Simulation summary

* HZO [No. 7], oxygen-site vacancy complexed with a substitutional lanthanum impurity at the zirconium site, alloy with ordered site occupancies, energetically preferred defect structure taken separately for each charge: hybrid DFT (HSE06) (remark: not checked against measurements) acceptor ionization energy (0/-1) 4.57 eV, rate of change with pressure of E_T − E_V for the (0/-1) level 6 meV/GPa, pressure coefficient of E_C − ε(0/-1) 5 meV/GPa
* Ga3AlP4 [P-43m], interstitial As, an ordered alloy: hybrid DFT (HSE06) (remark: a lower state may be missing; the guest may have taken a host atom's site; this method missed its lab check) transition level ε(+1/-1) measured from the VBM 1.35 eV, transition level ε(+1/-1) measured down from the CBM 0.94 eV
* disilicon dinitride oxide [No. 36], oxygen antisite on the nitrogen site complexed with a nitrogen antisite on the oxygen site, energetically preferred configuration in each charge state: hybrid DFT (HSE06) (remark: not checked against measurements) transition level ε(0/-2) measured from the VBM 5.00 eV, rate of change with pressure of E_T − E_V for the (0/-2) level 5 meV/GPa, pressure coefficient of E_C − ε(0/-2) 53 meV/GPa
* wurtzite gallium nitride [No. 186], gallium-site vacancy complexed with a substitutional boron impurity at the gallium site, energetically preferred configuration in each charge state: DD-r2SCAN (remark: the spin is unsure; not checked against measurements) acceptor ionization energy (0/-1) 1.69 eV, rate of change with pressure of E_T − E_V for the (0/-1) level -2 meV/GPa, pressure coefficient of E_C − ε(0/-1) 40 meV/GPa
* rhombohedral bismuth selenide, gold interstitial: DD-RSH-CAM + a hydrogenic model with r2SCAN's band mass (remark: a lower state may be missing; spin-orbit coupling matters here, and is left out; less sure for a partly filled d or f shell; this method missed its lab check) transition level ε(+1/0) measured from the VBM 0.75 eV, donor ionization energy (+1/0) 0.00 eV
* zinc-blende CdTe [F-43m], Ba on Cd's site: DD-RSH-CAM (remark: spin-orbit coupling matters here, and is left out; a charge may not be stable) transition level ε(+2/0) measured from the VBM 0.18 eV, transition level ε(+2/0) measured down from the CBM 1.78 eV
* 4H-silicon carbide, substitutional vanadium impurity at the silicon site complexed with a substitutional scandium impurity at the silicon site, energetically preferred configuration in each charge state: HSEsol (remark: its two charges lie on unlike sites or axes; not checked against measurements) transition level ε(+1/0) measured from the VBM 0.03 eV, rate of change with pressure of E_T − E_V for the (+1/0) level 3 meV/GPa, pressure coefficient of E_C − ε(+1/0) -1 meV/GPa
* cubic Sc2O3 [Ia-3], Au on Sc's site, on the 24d site with 6 O neighbours at a mean 2.12 Å: hybrid DFT (HSE06) (remark: spin-orbit coupling matters here, and is left out; less sure for a partly filled d or f shell; a charge may not be stable; the host's gap may be too narrow) transition level ε(+1/0) measured from the VBM 1.24 eV, donor ionization energy (+1/0) 4.47 eV, acceptor ionization energy (0/-1) 3.14 eV, transition level ε(0/-1) measured down from the CBM 2.57 eV, transition level ε(-1/-2) measured from the VBM 3.19 eV, transition level ε(-1/-2) measured down from the CBM 2.52 eV
* Zn atom inserted into amorphous HfO2, average of the lowest-energy sites of the cells: r2SCAN+rVV10 on r2SCAN geometries (remark: not checked against measurements; a learned potential made the glass; charge or spin leaves the guest in some cells; a charge between them is left out, as it didn't stay on the guest) transition level ε(+2/0) measured from the VBM 3.24 eV
* monoclinic HfO2 [P21/c], C on O's site next to Sn on Hf's site, on the O site with 3 Hf neighbours at a mean 2.08 Å, net spin 2 μB at charge 0 and 1 μB at charge -1, in a metastable form at charge -1: DD-r2SCAN (remark: one charge is never the lowest (negative U); the spin is unsure) acceptor ionization energy (0/-1) 3.67 eV, transition level ε(0/-1) measured down from the CBM 2.91 eV
* carbon [No. 227], substitutional oxygen atom complexed with a substitutional magnesium atom, energetically preferred configuration in each charge state: hybrid DFT (HSE06) transition level ε(-1/-2) measured from the VBM 3.96 eV, rate of change with pressure of E_T − E_V for the (-1/-2) level 1 meV/GPa, pressure coefficient of E_C − ε(-1/-2) 4 meV/GPa
* ZrO2 [P42/nmc], In on Zr's site: r2SCAN with HSE06 band edges (remark: the host's gap may be too narrow; the carriers probably lie mostly on the host's atoms; this method missed its lab check) transition level ε(+1/-1) measured from the VBM 1.40 eV, transition level ε(+1/-1) measured down from the CBM 4.31 eV
* wurtzite AlN [P63mc], Sb on N's site, net spin 0 μB at charge +6 and 1 μB at charge +5: DFT (r2SCAN) (remark: one charge is never the lowest (negative U); an unsure charge correction; this method missed its lab check) transition level ε(+6/+5) measured from the VBM 0.18 eV, transition level ε(+6/+5) measured down from the CBM 4.72 eV
* c-boron nitride, nitrogen-site vacancy complexed with a substitutional silicon impurity at the boron site, energetically preferred configuration in each charge state: DD-r2SCAN (remark: not checked against measurements) transition level ε(+2/+1) measured from the VBM 2.94 eV, rate of change with pressure of E_T − E_V for the (+2/+1) level -8 meV/GPa, pressure coefficient of E_C − ε(+2/+1) 12 meV/GPa
* MgZn3Se4 [No. 215], substitutional platinum impurity at the magnesium site, ordered alloy: r2SCAN with HSE06 band edges (remark: spin-orbit coupling matters here, and is left out; less sure for a partly filled d or f shell; a charge may not be stable; the host's gap may be too narrow) transition level ε(+2/+1) measured from the VBM 0.06 eV, transition level ε(+2/+1) measured down from the CBM 2.58 eV, transition level ε(-1/-2) measured from the VBM 2.37 eV, transition level ε(-1/-2) measured down from the CBM 0.27 eV
* c-silicon, lithium interstitial complexed with a substitutional gold atom, energetically preferred configuration in each charge state: hybrid DFT (HSE06) (remark: the spin is unsure) acceptor ionization energy (0/-1) 0.74 eV, rate of change with pressure of E_T − E_V for the (0/-1) level -2 meV/GPa, pressure coefficient of E_C − ε(0/-1) -16 meV/GPa
* Ni atom inserted into amorphous La2Hf2O7, average of the lowest-energy sites of the cells: DFT (r2SCAN) (remark: not checked against measurements; a learned potential made the glass) transition level ε(+3/+2) measured from the VBM 0.62 eV, transition level ε(+2/+1) measured from the VBM 1.91 eV, transition level ε(+1/0) measured from the VBM 2.66 eV, acceptor ionization energy (0/-1) 3.64 eV
* silicon carbodiimide nitride [No. 41], substitutional nickel impurity at the silicon site: DD-RSH-CAM (remark: less sure for a partly filled d or f shell; a charge may not be stable; this method missed its lab check) transition level ε(+1/0) measured from the VBM 1.43 eV, donor ionization energy (+1/0) 6.03 eV, acceptor ionization energy (0/-1) 1.66 eV, transition level ε(0/-1) measured down from the CBM 5.80 eV
* zirconium silicate [No. 141], ruthenium interstitial: DD-RSH-CAM (remark: a lower state may be missing; less sure for a partly filled d or f shell; a charge may not be stable; the carriers may be the host's own; this method missed its lab check) transition level ε(-2/-3) measured from the VBM 7.68 eV, transition level ε(-2/-3) measured down from the CBM 0.32 eV, transition level ε(-3/-4) measured from the VBM 7.77 eV, transition level ε(-3/-4) measured down from the CBM 0.23 eV
* cubic lanthanum oxide, substitutional boron impurity at the oxygen site: G₀W₀@r2SCAN + r2SCAN relaxation energies (remark: r2SCAN misplaces the host's 4f levels; a charge may not be stable; the host's gap may be too narrow; the carriers probably lie mostly on the host's atoms; not converged with the cell's size; not checked against measurements) transition level ε(+3/+2) measured from the VBM 3.60 eV
* OH_Te defect in free-standing single-layer 2H-WTe2: hybrid DFT (HSE06) (remark: the same atoms are lower as another defect; a charge is only barely stable; such values missed their lab check) acceptor ionization energy (0/-1) 1.46 eV, transition level ε(0/-1) measured down from the CBM 0.07 eV, charge-state transition energy E(0/-1) on the absolute vacuum scale -3.54 eV
* tetragonal SrTiO3 [I4/mcm], Hg on Ti's site, net spin 0 μB at charge 0 and 1 μB at charge -1, in a metastable form at charge 0: HISS (remark: one charge is never the lowest (negative U); depends on the cell's size; may include a distortion of the host itself; this method missed its lab check) acceptor ionization energy (0/-1) 1.40 eV, transition level ε(0/-1) measured down from the CBM 2.66 eV
* beta-Ga2O3 [C2/m], interstitial H next to interstitial O, net spin 1 μB at charge 0 and 0 μB at charge -1, in a metastable form at charge -1: DFT (r2SCAN) (remark: one charge is never the lowest (negative U); this method missed its lab check) acceptor ionization energy (0/-1) 1.66 eV, transition level ε(0/-1) measured down from the CBM 1.36 eV
* Zn4SeS3 [P-43m], Br on S's site, an ordered alloy: DD-RSH-CAM (remark: a charge may not be stable; this method missed its lab check) transition level ε(+1/-1) measured from the VBM 3.61 eV, transition level ε(+1/-1) measured down from the CBM 0.10 eV
* B3 aluminum antimonide, substitutional cadmium impurity at the aluminum site: DD-RSH-CAM (remark: spin-orbit coupling matters here, and is left out; may be too deep; not converged with the cell's size; this method missed its lab check) acceptor ionization energy (0/-1) 0.35 eV, transition level ε(0/-1) measured down from the CBM 1.44 eV
* ferroelectric lithium niobate [No. 161], substitutional rhodium impurity at the niobium site: hybrid DFT (HSE06) (remark: less sure for a partly filled d or f shell; a lower state may be missing; the host's gap is unsure) transition level ε(-2/-3) measured from the VBM 4.46 eV, transition level ε(-2/-3) measured down from the CBM 0.67 eV
* ScAl7N8 [No. 8], palladium interstitial, ordered alloy: DD-RSH-CAM (remark: a lower state may be missing; not converged with the cell's size; less sure for a partly filled d or f shell; this method missed its lab check) transition level ε(+1/0) measured from the VBM 2.29 eV, donor ionization energy (+1/0) 3.72 eV
* an adatom of Ni on free-standing monolayer 1T-SnS2: rev-vdW-DF2 (remark: the adatom has sunk in, nearly as a split interstitial; such values missed their lab check) transition level ε(+1/0) measured from the VBM 0.46 eV, donor ionization energy (+1/0) 1.03 eV, charge-state transition energy E(+1/0) on the absolute vacuum scale -6.49 eV
* Co atom inserted into amorphous ZnSnO3, average of the lowest-energy sites of the cells: PBEsol on r2SCAN geometries (remark: not checked against measurements; a learned potential made the glass; charge or spin leaves the guest in some cells; this method may prefer other sites) transition level ε(+3/+2) measured from the VBM 0.56 eV
* cubic indium oxide, substitutional iridium impurity at the indium site, at the In site with 6 O neighbors (average distance 2.18 Å), spin moment 3 μB in the +3 charge state and 2 μB in the +2 charge state: hybrid DFT (HSE06) (remark: the host itself traps this carrier about as well) transition level ε(+3/+2) measured from the VBM 0.32 eV, transition level ε(+3/+2) measured down from the CBM 2.28 eV
* Ru atom inserted into amorphous TeO2, average of the lowest-energy sites of the cells: HSE06 on r2SCAN geometries (remark: not checked against measurements; a learned potential made the glass) transition level ε(+4/+3) measured from the VBM 1.41 eV, transition level ε(+3/+1) measured from the VBM 1.79 eV, transition level ε(+1/0) measured from the VBM 2.45 eV, acceptor ionization energy (0/-1) 2.65 eV
* 2H-MoTe2 [P63/mmc], Ir on Mo's site: r2SCAN+rVV10 with HSE06 band edges (remark: spin-orbit coupling matters here, and is left out; less sure for a partly filled d or f shell) transition level ε(+1/0) measured from the VBM 0.57 eV, donor ionization energy (+1/0) 0.62 eV, acceptor ionization energy (0/-1) 1.01 eV, transition level ε(0/-1) measured down from the CBM 0.18 eV